DFT results

Compound; System; Functional; Remark; Result
amorphous InGaZnO4 of low density (5.53 g/cm³); "In atom (neighbours O at 2.09, 2.13, 2.16, 2.23, 2.26 and 2.51 Å; nearest metal Ga at 3.12 Å; 3.73 Å from the defect) at an O vacancy holding one H (charge 0; as H on metal; the missing O was bonded to 1 In, 1 Ga and 1 Zn; nearest metals Ga at 1.7 Å, Zn at 2.2 Å, In at 2.6 Å, Zn at 3.1 Å and Zn at 3.5 Å)"; LAK on r²SCAN geometries; "a learned potential made the glass; this form is never the stable one in HSE06"; "s-like net spin within the atom's PAW radius 0.001 electrons; p-orbital spin population in the atom's PAW sphere 0.000 electrons; local d spin magnetization in the PAW sphere 0.000 electrons"
amorphous In-Ga-Zn oxide (In:Ga:Zn = 2:1:2); "O atom (neighbours Zn at 1.90 Å (which has 3 O), Zn at 1.99 Å (4 O), Zn at 2.03 Å (5 O), In at 2.40 Å (5 O); 2.14 Å from the defect) at an O vacancy with one H 3.8 Å away (charge 0; as H on metal; the missing O was bonded to 2 In and 1 Zn; the metals nearest to the vacant site are Zn at 1.6 Å, Ga at 1.8 Å, Zn at 2.2 Å, Zn at 3.1 Å and In at 3.1 Å)"; r2SCAN; "a learned potential made the glass; this form is never the stable one in HSE06"; "s-like net spin within the atom's PAW radius 0.004 electrons; p-orbital spin population in the atom's PAW sphere 0.059 electrons"
amorphous In-Ga-Zn-O (In:Ga:Zn = 5:1:6); "Ga atom (neighbours O at 1.79, 1.84 and 1.89 Å; nearest metal Zn at 2.78 Å; 1.64 Å from the defect) with the most spin in its sphere at an O vacancy holding one H (charge 0; as H on metal; the missing O was bonded to 1 In, 1 Ga and 2 Zn; nearest metals Ga at 1.6 Å, In at 2.0 Å, Zn at 2.6 Å, Zn at 2.7 Å and Zn at 2.7 Å)"; LAK on r²SCAN geometries; "a learned potential made the glass; it may ionize in a larger cell; this form is never the stable one in HSE06"; "s-like net spin within the atom's PAW radius 0.064 electrons; p-orbital spin population in the atom's PAW sphere 0.086 electrons; local d spin magnetization in the PAW sphere 0.009 electrons"
indium gallium oxide (amorphous, 3 In per 1 Ga); "O atom (neighbours In at 2.13 Å (which has 6 O), In at 2.17 Å (5 O), In at 2.19 Å (5 O), In at 2.27 Å (6 O); 3.29 Å from the defect) at an O vacancy with one H 3.2 Å away (charge 0; as H on metal; the missing O was bonded to 4 In; the metals nearest to the vacant site are In at 1.9 Å, In at 2.0 Å, In at 2.4 Å, In at 3.8 Å and In at 3.8 Å)"; HSE06 on r²SCAN geometries; "a learned potential made the glass; it may ionize in a larger cell; this form is never the stable one in HSE06"; "s-like net spin within the atom's PAW radius 0.006 electrons; p-orbital spin population in the atom's PAW sphere 0.036 electrons"
amorphous In-Ga-Zn oxide (In:Ga:Zn = 1:4:1); "In atom (neighbours O at 2.07, 2.10, 2.12, 2.13 and 2.14 Å; nearest metal Ga at 3.30 Å; 3.12 Å from the defect) at an O vacancy with one H 2.2 Å away (charge 0; as H on metal; the missing O was bonded to 3 Ga; the metals nearest to the vacant site are Ga at 1.6 Å, Ga at 1.7 Å, Ga at 2.4 Å, Ga at 3.7 Å and Ga at 3.7 Å)"; LAK on r²SCAN geometries; "a learned potential made the glass; this form is never the stable one in HSE06"; "s-like net spin within the atom's PAW radius -0.001 electrons; p-orbital spin population in the atom's PAW sphere 0.000 electrons; local d spin magnetization in the PAW sphere 0.001 electrons"
gallium zinc oxide (amorphous, 1 Ga per 5 Zn); "Zn atom (neighbours O at 1.96, 2.00 and 2.09 Å; nearest metal Zn at 2.75 Å; 2.11 Å from the defect) with the most spin in its sphere at an O vacancy holding one H (charge 0; as H on metal; the missing O was bonded to 4 Zn; nearest metals Zn at 2.0 Å, Zn at 2.0 Å, Zn at 2.1 Å, Zn at 2.3 Å and Zn at 3.5 Å)"; HSE06 on r²SCAN geometries; "a learned potential made the glass; it may ionize in a larger cell; this form is never the stable one in HSE06"; "s-like net spin within the atom's PAW radius 0.081 electrons; p-orbital spin population in the atom's PAW sphere 0.056 electrons; local d spin magnetization in the PAW sphere 0.008 electrons"
gallium zinc oxide (amorphous, 5 Ga per 1 Zn); "Zn atom (neighbours O at 1.92, 1.97, 2.03, 2.10 and 2.37 Å; nearest metal Zn at 3.00 Å; 4.25 Å from the defect) at an O vacancy with two H 3.8 and 4.0 Å away (charge +1; as unbonded H and H on metal; the missing O was bonded to 3 Ga; the metals nearest to the vacant site are Ga at 1.7 Å, Ga at 2.1 Å, Ga at 2.5 Å, Ga at 3.0 Å and Ga at 3.4 Å)"; HSE06 on r²SCAN geometries; "a learned potential made the glass; this form is never the stable one in HSE06"; "s-like net spin within the atom's PAW radius 0.001 electrons; p-orbital spin population in the atom's PAW sphere 0.001 electrons; local d spin magnetization in the PAW sphere 0.001 electrons"
amorphous In-Ga-Zn oxide (In:Ga:Zn = 3:1:2); "In atom (neighbours O at 2.08, 2.08, 2.09, 2.21 and 2.25 Å; nearest metal In at 3.18 Å; 4.88 Å from the defect) at an O vacancy with one H 2.2 Å away (charge 0; as H on metal; the missing O was bonded to 2 In and 1 Ga; the metals nearest to the vacant site are Ga at 1.7 Å, In at 2.0 Å, In at 2.4 Å, Ga at 3.4 Å and Zn at 3.5 Å)"; r2SCAN; "a learned potential made the glass; this form is never the stable one in HSE06"; "s-like net spin within the atom's PAW radius 0.005 electrons; p-orbital spin population in the atom's PAW sphere 0.004 electrons; local d spin magnetization in the PAW sphere 0.001 electrons"
indium zinc oxide (amorphous, 1 In per 1 Zn); "O atom (neighbours Zn at 2.00 Å (which has 4 O), In at 2.12 Å (6 O), In at 2.13 Å (3 O), In at 2.25 Å (6 O); 3.93 Å from the defect) at an O vacancy holding one H (charge 0; as H on metal; the missing O was bonded to 2 In and 1 Zn; nearest metals Zn at 1.9 Å, In at 2.1 Å, In at 2.9 Å, In at 3.2 Å and In at 3.4 Å)"; LAK on r²SCAN geometries; "a learned potential made the glass; it may ionize in a larger cell; this form is never the stable one in HSE06"; "s-like net spin within the atom's PAW radius 0.005 electrons; p-orbital spin population in the atom's PAW sphere 0.046 electrons"
amorphous In-Ga-Zn-O (In:Ga:Zn = 1:1:2); "Ga atom (neighbours O at 1.84, 1.84, 1.88 and 1.90 Å; nearest metal In at 3.08 Å; 6.63 Å from the defect) at an O vacancy holding one H (charge 0; as H on metal; the missing O was bonded to 2 Ga and 1 Zn; nearest metals Ga at 1.5 Å, Zn at 2.0 Å, In at 3.0 Å, Zn at 3.2 Å and Zn at 3.3 Å)"; LAK on r²SCAN geometries; "a learned potential made the glass; this form is never the stable one in HSE06"; "s-like net spin within the atom's PAW radius 0.007 electrons; p-orbital spin population in the atom's PAW sphere 0.006 electrons; local d spin magnetization in the PAW sphere 0.001 electrons"
gallium zinc oxide (amorphous, 1 Ga per 1 Zn); "Ga atom (neighbours O at 1.86, 1.91 and 1.96 Å; H at 2.02 Å; nearest metal Zn at 2.75 Å; 1.68 Å from the defect) with the most spin in its sphere at an O vacancy holding one H (charge 0; as H on metal; the missing O was bonded to 2 Ga and 2 Zn; nearest metals Ga at 1.7 Å, Ga at 1.9 Å, Zn at 2.2 Å, Zn at 2.4 Å and Zn at 3.5 Å)"; LAK on r²SCAN geometries; "a learned potential made the glass; this form is never the stable one in HSE06"; "s-like net spin within the atom's PAW radius 0.112 electrons; p-orbital spin population in the atom's PAW sphere 0.096 electrons; local d spin magnetization in the PAW sphere 0.011 electrons"
indium zinc oxide (amorphous, 5 In per 1 Zn); "In atom (neighbours O at 2.13, 2.18, 2.18, 2.18, 2.19 and 2.29 Å; nearest metal In at 3.09 Å; 4.64 Å from the defect) at an O vacancy with one H 2.5 Å away (charge 0; as H on metal; the missing O was bonded to 3 In and 1 Zn; the metals nearest to the vacant site are In at 2.0 Å, In at 2.4 Å, In at 2.5 Å, In at 2.5 Å and Zn at 3.7 Å)"; HSE06 on r²SCAN geometries; "a learned potential made the glass; it may ionize in a larger cell; this form is never the stable one in HSE06"; "s-like net spin within the atom's PAW radius 0.002 electrons; p-orbital spin population in the atom's PAW sphere 0.000 electrons; local d spin magnetization in the PAW sphere 0.001 electrons"
indium zinc oxide (amorphous, 1 In per 2 Zn); "Zn atom (neighbours O at 1.95, 1.96 and 1.98 Å; nearest metal Zn at 2.64 Å; 2.03 Å from the defect) at an O vacancy holding one H (charge 0; as H on metal; the missing O was bonded to 1 In and 3 Zn; nearest metals Zn at 2.0 Å, Zn at 2.3 Å, Zn at 2.3 Å, In at 2.4 Å and Zn at 2.7 Å)"; LAK on r²SCAN geometries; "a learned potential made the glass; it may ionize in a larger cell; this form is never the stable one in HSE06"; "s-like net spin within the atom's PAW radius 0.051 electrons; p-orbital spin population in the atom's PAW sphere 0.054 electrons; local d spin magnetization in the PAW sphere 0.010 electrons"
gallium zinc oxide (amorphous, 2 Ga per 1 Zn); "Ga atom (neighbours O at 1.87, 1.91, 1.93, 1.93 and 2.07 Å; nearest metal Ga at 2.99 Å; 5.38 Å from the defect) at an O vacancy holding one H (charge 0; as H on metal; the missing O was bonded to 2 Ga and 1 Zn; nearest metals Zn at 1.7 Å, Ga at 1.8 Å, Ga at 2.2 Å, Zn at 3.8 Å and Zn at 3.8 Å)"; HSE06 on r²SCAN geometries; "a learned potential made the glass; the structure isn't a minimum in HSE06; it may ionize in a larger cell; this form is never the stable one in HSE06"; "s-like net spin within the atom's PAW radius 0.006 electrons; p-orbital spin population in the atom's PAW sphere 0.003 electrons; local d spin magnetization in the PAW sphere 0.001 electrons"
gallium zinc oxide (amorphous, 1 Ga per 2 Zn); "Zn atom (neighbours O at 1.95, 1.97 and 2.02 Å; nearest metal Zn at 2.59 Å; 1.95 Å from the defect) with the most spin in its sphere at an O vacancy holding one H (charge 0; as H on metal; the missing O was bonded to 1 Ga and 3 Zn; nearest metals Zn at 1.7 Å, Zn at 2.0 Å, Zn at 2.1 Å, Ga at 2.2 Å and Zn at 3.3 Å)"; r2SCAN; "a learned potential made the glass; this form is never the stable one in HSE06"; "s-like net spin within the atom's PAW radius 0.067 electrons; p-orbital spin population in the atom's PAW sphere 0.056 electrons; local d spin magnetization in the PAW sphere 0.001 electrons"
amorphous In-Ga-Zn-O (In:Ga:Zn = 5:1:3); "In atom (neighbours O at 2.07, 2.09, 2.11, 2.20 and 2.23 Å; nearest metal In at 3.21 Å; 5.32 Å from the defect) at an O vacancy holding one H (charge 0; as H on metal; the missing O was bonded to 2 In and 2 Zn; nearest metals Zn at 2.0 Å, In at 2.1 Å, In at 2.1 Å, Zn at 3.2 Å and Zn at 3.5 Å)"; LAK on r²SCAN geometries; "a learned potential made the glass; it may ionize in a larger cell; this form is never the stable one in HSE06"; "s-like net spin within the atom's PAW radius 0.003 electrons; p-orbital spin population in the atom's PAW sphere 0.001 electrons; local d spin magnetization in the PAW sphere 0.001 electrons"